Calculated properties

Task: estimate the r²SCAN with the gap of HSE06, with independent particles result for gahnite (zinc aluminate).
Answer: optical constant k of the film at 532 nm 0.00 and n (film, λ = 532 nm) 1.76

Q: What does BSE on r²SCAN give for alpha-hafnium oxide phosphate?
A: The X-ray linear dichroism (XLD) at the oxygen K edge is 1.59 Mb and the redshift of the first oxygen K-edge peak from the conduction band onset by the Bethe-Salpeter equation is 1.9 eV.

Q: What does r2SCAN give for orthorhombic Ga<sub>3</sub>Nd<sub>2</sub>Zn<sub>2</sub> (Cmcm) (spin-orbit: if heavy)?
A: The ρ<sub>ph</sub>(300 K) along the best-conducting direction (r2SCAN, SOC-corrected where applicable) is 25.95 μΩ cm, the resistivity along the most resistive direction divided by that along the least resistive (r²SCAN, any spin-orbit correction included) is 1.83, the Ziman resistivity ρ<sub>e</sub>-ph at T = 77 K (r²SCAN plus SOC correction, if any) is 7.23 μΩ cm, the relative increase in electron-phonon resistivity with temperature at 300 K in r²SCAN (spin-orbit correction included, if any) is 0.347 % per K, the electron Drude lifetime τ<sub>D</sub> at T = 300 K from r2SCAN, with spin–orbit correction if any is 7.0 fs and the ω<sub>p</sub> (r2SCAN + SOC correction, if any) is 4.39 eV.

Q: What does r2SCAN give for tetragonal ordered Cd<sub>0.2</sub>Zn<sub>0.8</sub>O (I-4m2) (remark: without LO-TO splitting)?
A: The highest optical phonon frequency at Γ is 545 cm-1.

Task: estimate the r2SCAN result for cubic MnSb<sub>3</sub>(110) (Im-3).
Answer: electron work function 4.48 eV

Task: estimate the r2SCAN result for the (012) surface of Sr3Pt4Cd7 (Immm).
Answer: surface energy 0.76 J/m²

Q: What does r2SCAN give for Bi2CoO6 (P321)?
A: The mean imaginary relative permittivity ε″ due to interband transitions in the 800–2500 nm range is 8.8, the spectrally averaged (700–1350 nm) volume-normalised absorption of a small nanosphere in water is 8.5 μm² per μm³ and the spectrally averaged (400–700 nm) volume-normalised absorption of a small nanosphere in water is 15.1 μm² per μm³.

Q: What does r²SCAN0 give for tetragonal YLF?
A: The total (electronic + ionic) dielectric constant is 7.3.

Q: What does r²SCAN with the gap of HSE06, with independent particles give for trigonal As<sub>2</sub>MgO<sub>6</sub> (P-31m)?
A: The optical constant k of the film at 365 nm is 0.00 and the n (film, λ = 365 nm) is 1.89.

Task: estimate the r²SCAN+rVV10 result for hexagonal Bi<sub>3</sub>OTe<sub>3</sub> (P6<sub>3</sub>/m).
Answer: shear modulus 10 GPa and modulus of elasticity 29 GPa

Task: estimate the r²SCANh result for orthorhombic LaO<sub>3</sub> (Cmcm).
Answer: theoretical band gap 1.36 eV

Task: estimate the r²SCAN+U with independent particles and r²SCAN+U's gap result for triclinic O<sub>18</sub>RaV<sub>13</sub> (P1) (gap: own, wavelength: 227, thickness: 500).
Answer: variation of the optical absorption onset with polarisation 0.11 eV, optical absorption coefficient α at 227 nm 20.19 per μm, photovoltaic efficiency limit for an absorber thickness of 500 nm 22.2 % and electronic contribution to the relative permittivity at the independent-particle level 9.12